{"compound": "Zn₂PN₃", "space_group": "#36", "system": "electrons as charge carriers", "method": "HSE06 + spin-orbit coupling", "Seebeck coefficient (1e+18 cm⁻³ doping, 900 K) [μV/K]": -500, "Seebeck coefficient (1e+19 cm⁻³ doping, 900 K) [μV/K]": -304, "Seebeck coefficient (1e+20 cm⁻³ doping, 900 K) [μV/K]": -130}